Computed values

We ran ωB97X-D3(BJ) on the gas-phase reaction Sb(N(CH3)2)3 + Al(CH3)3 → Sb(N(CH3)2)2(CH3) + Al(N(CH3)2)(CH3)2 and found that its new Sb–C bond length in the first product is 2.13 Å, its Mayer bond index for the Sb-C bond formed in the first product is 1.08, its Hirshfeld charge of Sb in the first product is 0.40 e, its d(Al–N) of the new bond in the second product is 1.78 Å, its Mayer bond order (MBO) of the newly formed Al–N bond in the second product is 1.14 and its Hirshfeld charge on Al in the second product is 0.57 e.